(dimethylamino)trimethylsilane adsorbed on Si(110) covered by a monolayer of hydrogen (one atom bound to each uppermost Si) (1.25 nm² cell) was studied in transition-state theory on ωB97M-V//r2SCAN+rVV10 (remark: not checked against measurements), where its log10 k_des (k_des in s⁻¹) for desorption of the intact molecule at 150 °C equals 11.8 and its log10 k_des (k_des in s⁻¹) for desorption of the intact molecule at 250 °C equals 12.8.
Tricarbonyl(trimethylenemethane)ruthenium adsorbed on a full inhibitor layer of dichlorodimethylsilane (bound by SiMe2Cl2 + H* → SiC2H6Cl* + HCl; 2.6 per nm²) on a-Si3N4 with an areal density of 4.3 per nm² for NH2 and 4.3 per nm² for NH (1.16 nm² cell) was studied in transition-state theory on ωB97M-V//r2SCAN+rVV10 (remark: not checked against measurements; one patch of a glass that a learned potential made; the slab has a lower form; with estimated vibrations), where its log10 k_des (k_des in s⁻¹) for desorption of the intact molecule at 150 °C equals 11.6 and its log10 k_des (k_des in s⁻¹) for desorption of the intact molecule at 250 °C equals 12.8.
Within transition-state theory on rev-vdW-DF2//r2SCAN+rVV10, (cyclopentadienyl)tris(dimethylamido)hafnium adsorbed on a full inhibitor layer of hexanethiol (bound by HexSH → C6H13S* + ½ H2; 5.7 per nm²), less one molecule per cell, on clean ruthenium (0001) surface (1.57 nm² cell) (remark: not checked against measurements; with estimated vibrations) is found to have a log10 k_des (k_des in s⁻¹) for desorption of the intact molecule at 150 °C of 12.7.
Within transition-state theory on optB88-vdW//r2SCAN+rVV10, tricarbonyl(trimethylenemethane)ruthenium adsorbed on a full inhibitor layer of trimethoxy(propyl)silane (bound by Si(nPr)(OMe)3 + H* → SiC5H13O2* + CH4O; 2.3 per nm²) on hydroxylated monoclinic ZrO2(-111), with 4.5 bridging OH per nm² (1.33 nm² cell) (remark: not checked against measurements; with estimated vibrations) is found to have a log10 k_des (k_des in s⁻¹) for desorption of the intact molecule at 150 °C of 12.0.
Within transition-state theory on optB88-vdW//r2SCAN+rVV10, butanethiol adsorbed on Ge(100)-(2×1) with two H per dimer, one on each dimer atom (1.28 nm² cell) (remark: not checked against measurements) is found to have a log10 k_des (k_des in s⁻¹) for desorption of the intact molecule at 150 °C of 11.9 and a log10 k_des (k_des in s⁻¹) for desorption of the intact molecule at 250 °C of 12.8.
Trimethylaluminium adsorbed on a full inhibitor layer of butanethiol (bound by BuSH → C4H9S* + ½ H2; 6.1 per nm²) on clean copper (111) surface (1.48 nm² cell) was studied in transition-state theory on optB88-vdW//r2SCAN+rVV10 (remark: not checked against measurements; with estimated vibrations), where its log10 k_des (k_des in s⁻¹) for desorption of the intact molecule at 150 °C equals 11.7, its log10 k_des (k_des in s⁻¹) for desorption of the intact molecule at 250 °C equals 12.5 and its log10 k_des (k_des in s⁻¹) for desorption of the intact molecule at 350 °C equals 13.0.
Within transition-state theory on optB88-vdW//r2SCAN+rVV10, bis(ethylbenzene)molybdenum adsorbed on a full inhibitor layer of butylphosphonic acid (bound by BuPO3H2 → PC4H10O3* + ½ H2; 5.4 per nm²), less one molecule per cell, on bare W(110) (1.48 nm² cell) (remark: not checked against measurements; the reference layer relaxed to a lower form; with estimated vibrations) is found to have a log10 k_des (k_des in s⁻¹) for desorption of the intact molecule at 150 °C of 9.8, a log10 k_des (k_des in s⁻¹) for desorption of the intact molecule at 250 °C of 11.5 and a log10 k_des (k_des in s⁻¹) for desorption of the intact molecule at 350 °C of 12.6.
Within transition-state theory on optB88-vdW//r2SCAN+rVV10, pentakis(dimethylamido)tantalum adsorbed on a full inhibitor layer of acetic acid (bound by AcOH + OH* → C2H3O2* + H2O; 0.7 per nm²) on methylated amorphous SiO2 (a model of SiOCH), with 2.8 Si-CH3 and 1.4 OH per nm² (1.45 nm² cell) (remark: not checked against measurements; one patch of a glass that a learned potential made; the slab may have a lower form; with estimated vibrations) is found to have a log10 k_des (k_des in s⁻¹) for desorption of the intact molecule at 150 °C of 9.8, a log10 k_des (k_des in s⁻¹) for desorption of the intact molecule at 250 °C of 11.7 and a log10 k_des (k_des in s⁻¹) for desorption of the intact molecule at 350 °C of 13.0.
Within transition-state theory on r2SCAN+rVV10, HfCl4 adsorbed on a full inhibitor layer of ethanol (bound by EtOH + OH* → C2H5O* + H2O; 4.7 per nm²) on amorphous Ta2O5 with 4.7 OH/nm² (1.27 nm² cell) (remark: not checked against measurements; one patch of a glass that a learned potential made; the slab has a lower form; with estimated vibrations) is found to have a log10 k_des (k_des in s⁻¹) for desorption of the intact molecule at 150 °C of 12.6.
Tetrakis(tert-butoxo)hafnium adsorbed on a full inhibitor layer of ethanol (bound by EtOH + OH* → C2H5O* + H2O; 5.9 per nm²) on amorphous HfO2 with 6.7 OH per nm² (1.19 nm² cell) was studied in transition-state theory on rev-vdW-DF2//r2SCAN+rVV10 (remark: not checked against measurements; crowded by its periodic images; one patch of a glass that a learned potential made; with estimated vibrations), where its log10 k_des (k_des in s⁻¹) for desorption of the intact molecule at 150 °C equals 11.2.
Within transition-state theory on rev-vdW-DF2//r2SCAN+rVV10, WCl5 adsorbed on a full inhibitor layer of aniline (bound by aniline + OH* → C6H6N* + H2O; 4.5 per nm²), less one molecule per cell, on amorphous Al2O3 with 7.2 OH/nm² (1.11 nm² cell) (remark: not checked against measurements; one patch of a glass that a learned potential made; the slab has a lower form; with estimated vibrations) is found to have a log10 k_des (k_des in s⁻¹) for desorption of the intact molecule at 250 °C of 12.6.
Tricarbonyl(2,3-dimethylbutadiene)ruthenium adsorbed on a full inhibitor layer of butanal (bound by butanal → C4H7O* + ½ H2; 5.6 per nm²) on TiN(100) (clean surface) (1.78 nm² cell) was studied in transition-state theory on optB88-vdW//r2SCAN+rVV10 (remark: not checked against measurements; with estimated vibrations), where its log10 k_des (k_des in s⁻¹) for desorption of the intact molecule at 150 °C equals 9.4, its log10 k_des (k_des in s⁻¹) for desorption of the intact molecule at 250 °C equals 11.1 and its log10 k_des (k_des in s⁻¹) for desorption of the intact molecule at 350 °C equals 12.3.
Tetrakis(dimethylamido)hafnium adsorbed on a full inhibitor layer of (dimethylamino)trimethylsilane (bound by SiMe3(NMe2) + H* → SiC3H9* + C2H7N; 2.7 per nm²) on amorphous MoO3 with 4.1 OH per nm² (a model of molybdenum's native oxide) (1.46 nm² cell) was studied in transition-state theory on rev-vdW-DF2//r2SCAN+rVV10 (remark: not checked against measurements; one patch of a glass that a learned potential made; with estimated vibrations), where its log10 k_des (k_des in s⁻¹) for desorption of the intact molecule at 150 °C equals 12.3.
Within transition-state theory on optB88-vdW//r2SCAN+rVV10, Mo(CO)6 adsorbed on a full inhibitor layer of pyrrole (bound by pyrrole → C4H4N* + ½ H2; 4.6 per nm²), less one molecule per cell, on clean molybdenum (110) surface (1.54 nm² cell) (remark: not checked against measurements; with estimated vibrations) is found to have a log10 k_des (k_des in s⁻¹) for desorption of the intact molecule at 150 °C of 12.5.
Tricarbonyl(trimethylenemethane)ruthenium adsorbed on a full inhibitor layer of acetic acid (bound by AcOH → C2H3O2* + H*; 3.2 per nm²), less one molecule per cell, on bare TiSi2 (C54) (001) (1.57 nm² cell) was studied in transition-state theory on r2SCAN+rVV10 (remark: not checked against measurements; the slab has a lower form; with estimated vibrations), where its log10 k_des (k_des in s⁻¹) for desorption of the intact molecule at 150 °C equals 12.1.
Within transition-state theory on HSE06-D3(BJ)//r2SCAN+rVV10, SiH2Cl2 adsorbed on H/Si0.5Ge0.5(100)-(2×1) (two H per dimer, one on each atom) (1.22 nm² cell) (remark: not checked against measurements; one random arrangement of the alloy) is found to have a log10 k_des (k_des in s⁻¹) for desorption of the intact molecule at 150 °C of 11.6, a log10 k_des (k_des in s⁻¹) for desorption of the intact molecule at 250 °C of 12.4 and a log10 k_des (k_des in s⁻¹) for desorption of the intact molecule at 350 °C of 12.9.